DFT results

Compound & Symmetry & Functional & Frequency of the lowest Γ-point optical mode (negative values denote imaginary frequencies) [cm^-1] \\
\hline
In3Al2P4Sb & Imm2 & HSE06 & 47.33 \\